Computed values

- Al0.6Sr0.4O1.3 on top of GaN: r2SCAN with hybrid band edges (remark: a learned potential made the glass; this method missed its lab check) VBM of GaN relative to Al0.6Sr0.4O1.3 1.254 eV
- amorphous Ti0.9B0.1O1.19N0.51 on GaN: r2SCAN with hybrid band edges (remark: a learned potential made the glass; this method missed its lab check) VBM of GaN relative to Ti0.9B0.1O1.19N0.51 -0.091 eV
- VZn3/AlGaN2 (000-1): r2SCAN with HSE06 band edges (remark: this method failed its lab check) hole Schottky barrier 1.42 eV
- P63/mmc Tc(10-11) on Pm-3m Sr3BiN(100): r2SCAN+rVV10 with HSE06 band edges (remark: this method failed a lab check: a barrier's change between two metals on one substrate) hole Schottky barrier 0.27 eV
- trigonal SrMg2Bi2 (0001) with a TiSi2 (001) [Fddd] overlayer: r2SCAN+rVV10 with HSE06 band edges (remark: this method failed a lab check: a barrier's change between two metals on one substrate) hole Schottky barrier 0.03 eV
- SiO2 on top of SiGe (Ge content 50%) (001): r2SCAN with HSE06 band edges (remark: the glass was annealed by switching bonds; this method missed its lab check) VBM of Si0.5Ge0.5 relative to SiO2 3.99 eV, internal photoemission threshold 3.18 eV
- amorphous Sc0.8B0.2O1.5 on GaN: r2SCAN with hybrid band edges (remark: a learned potential made the glass; this method missed its lab check) VBM of GaN relative to Sc0.8B0.2O1.5 0.993 eV
- PtBi2/Ge (111): r2SCAN with HSE06 band edges (remark: this method failed its lab check) hole Schottky barrier 0.00 eV
- Ti0.9B0.1O1.95 on top of GaN: r2SCAN with hybrid band edges (remark: a learned potential made the glass; this method missed its lab check) VBM of GaN relative to Ti0.9B0.1O1.95 1.252 eV
- Pm-3m TiRu(111) on P-3m1 SrMg2Bi2(0001): r2SCAN+rVV10 with HSE06 band edges (remark: this method failed a lab check: a barrier's change between two metals on one substrate) hole Schottky barrier 0.01 eV
- amorphous Ti1O1.71N0.19 on GaN: r2SCAN with hybrid band edges (remark: a learned potential made the glass; this method missed its lab check) VBM of GaN relative to Ti1O1.71N0.19 0.427 eV